First-principles data

Compound, Case, Functional, Remark, Result
a-Al2O3 slab with 7.2 surface OH per nm², "TiCl4 adsorbed, 1.11 nm² cell", r²SCAN+rVV10, one patch of a glass that a learned potential made; the slab has a lower form, d_min(Ti_molecule–O_surface) 2.12 Å; d_min(Cl_molecule–H_surface) 2.46 Å; percentage elongation of the most stretched Ti-Cl bond of the adsorbate 6 %; sum of the Bader net atomic charges over the adsorbed molecule -0.14 e
amorphous RuO2 film on Ru(0001) bearing 3.8 OH/nm² (model of the native oxide on Ru), "TiCl4 adsorbed, 1.57 nm² cell", r²SCAN+rVV10, one patch of a glass that a learned potential made; the reference surface relaxed to a lower form, d_min(Ti_molecule–O_surface) 1.80 Å; d_min(Cl_molecule–Ru_surface) 2.44 Å; d_min(Cl_molecule–H_surface) 2.07 Å; percentage elongation of the most stretched Ti-Cl bond of the adsorbate 18 %; sum of the Bader net atomic charges over the adsorbed molecule -0.09 e